Calculated properties

crystal, space group, method, compression modulus [GPa]
Al4 Ge1, No. 166, MACE-MPA-0 (machine-learned potential), 48
Co4 Fe2 Ge1 Pb1, No. 123, PET-OMat-S (machine-learned potential), 145